Q: What does r2SCAN+D3(BJ)-ATM give for a sheet of NbSnS4 (P2/m) (3-layer)?
A: The work function Φ is 5.81 eV.

Q: What does r2SCAN meta-GGA give for the (100) surface of ZrTiN (Pmn21) (6.4 Å film)?
A: The work function Φ is 3.00 eV.

Task: estimate the DFT-LDA result for a (111)-oriented Cu3Au-type MnNi3 surface (6.2 Å thin film).
Answer: average DOS within approximately ±0.2 eV of the Fermi level 1.243 states/eV per atom, spin polarization near EF -47.08 % and maximum spin magnetic moment on a single atom 3.949 Bohr magnetons

Task: estimate the PET-OMat-S (machine-learned potential) result for the (100) surface of YB4 (P4/mbm) (10.5 Å film).
Answer: surface energy per unit area 2.24 J/m^2

Task: estimate the optB86b-vdW result for In substituting for Si in MgZnSiO4 (Imma) (1 in 8) (remark: doubtful: it includes the strain energy of another functional's geometry).
Answer: ΔE_sub 4.41 eV

Task: estimate the GGA-PBE result for ZrNbO4 (P-4m2) (remark: doubtful).
Answer: average DOS within approximately ±0.4 eV of the Fermi level 0.510 states/eV per atom

Task: estimate the r2SCAN meta-GGA result for a neutral Al vacancy in ScInAlN3 (P3m1) (24-atom cell, from the pure elements) (remark: doubtful: it includes the strain energy of another functional's geometry).
Answer: formation enthalpy 7.76 eV

Task: estimate the PW91 result for a (10-10)-oriented MgNi2O3 surface (P-3m1) (7.7 Å thin film) (remark: doubtful).
Answer: work function Φ 4.65 eV

Q: What does HSE06 hybrid DFT give for a (11-20)-oriented MgZnO2 surface (P3m1) (8.2 Å thin film)?
A: The conduction band minimum below the vacuum level is 3.12 eV.

Task: estimate the GGA-PBEsol result for a (110)-oriented WMo3 surface (P4/mmm) (8.9 Å thin film).
Answer: work function Φ 4.79 eV

Q: What does GGA-PBEsol give for Ge substituting for As (next to 4 Ga) in Ga3AlAs4 (Amm2) (12.5% Ge)?
A: The cell parameter a is 4.017 Å, the cell length b is 8.087 Å, the c-axis lattice parameter is 11.37 Å, the mean distance between the dopant and its 4 nearest neighbours is 2.439 Å and the relative change in volume per atom is 0.296 %.

Q: What does DFT-LDA give for CrCo2Si (Fm-3m)?
A: The average DOS within approximately ±0.4 eV of the Fermi level is 0.885 states/eV per atom, the spin polarization near EF is 46.05 % and the maximum spin magnetic moment on a single atom is 1.967 Bohr magnetons.